Calculations on LiP3H2 (Pna21) with derived from HSE06, and from the study of doping limits (r²SCAN, against HSE06's band edges) yield a separation of the n-type and p-type Fermi-level pinning energies of 1.52 eV. With r²SCAN, we obtain for BiCu₄Li₂O₈ (I4/mmm, #139) a rigidity modulus of 41 GPa and a Young's modulus E of 110 GPa.